Calculated properties

compound & space group & theory & mean atomic volume [Å³ per atom] \\
\hline
Y5Ag2Ga2 & Cmce & r2SCAN & 25.4 \\
Li$_2$TlLaBr$_6$ & R3, #146 & r²SCAN+rVV10 & 29.3 \\